Simulation summary

Experimentally, BeSe (F-43m) has a band gap of 4.0 eV. According to G0W0 with spin-orbit coupling, wurtzite BeSe (space group P6_3mc) has a calculated band gap of 4.7 eV. At the r2SCAN level, Cs3Na2Ti8O18 (space group C2/m) shows a bulk modulus of 59 GPa. At the r2SCAN level, BiKO2 (space group C2/c) shows a density of 6.08 g/cm³, an energy above competing phases of -42 meV/atom and a cohesive energy of 3.70 eV/atom. At the HSE06 level, Pb2CaO2Br2 (space group C2/m) shows a calculated least direct gap of 3.42 eV.